Calculated properties

crystal	space group	case	theory	remark	gallium-69 contact hyperfine constant [MHz]	⁶⁹Ga anisotropic hyperfine parameter b (A∥ = a + 2b) [MHz]
beta-gallium(III) oxide	C2/m	O-site N next to O-site S, charge 0, spin 1/2, on the O site with 3 Ga at a mean 1.91 Å and the O site with 3 Ga at a mean 1.87 Å, about C1 symmetry, nucleus: Ga with 3 O at 1.84 to 1.87 Å and 1 N at 1.89 Å, 1.89 Å from the atom with the most spin	DD-PBE0 on HSE06 geometries	this charge is never the stable one; the isotropic part lacks core polarization	-120	2.96
wurtzite gallium(III) nitride	P63mc	Ga-site Mn next to Ga-site Zn, charge -1, spin 2, about Cs symmetry, nucleus: Ga with 4 N at 1.95 Å, 3.2 Å from the atom with the most spin, mean of 2 alike	r2SCAN on HSE06 geometries	the isotropic part lacks core polarization; in a test radical the isotropic part was over 25% off the all-electron value	11.2	0.66
zinc blende gallium(III) phosphide	-	P vacancy next to an interstitial H atom, charge -1, spin 1/2, about Cs symmetry, nucleus: Ga with 1 H at 1.59 Å and 3 P at 2.35 to 2.38 Å, 3.75 Å from the atom with the most spin	r2SCAN on HSE06 geometries	the isotropic part lacks core polarization; in a test radical the isotropic part was over 25% off the all-electron value	300	14.4
zinc blende gallium(III) arsenide	-	As-site C next to an As vacancy, charge +1, spin 1/2, about Cs symmetry, nucleus: Ga with 3 As at 2.41 Å, 4.27 Å from the atom with the most spin, mean of 2 alike	DD-PBE0 on HSE06 geometries	this charge is never the stable one; the isotropic part lacks core polarization	29.8	20.8
silicon-I	-	substitutional Ga next to an interstitial Cr atom, charge 0, spin 5/2, about C3v symmetry, nucleus: Ga with 4 Si at 2.33 to 2.47 Å and 1 Cr at 2.51 Å, part of the defect, 2.51 Å from the atom with the most spin	DD-PBE0 on HSE06 geometries	the isotropic part lacks core polarization	-15.0	-1.86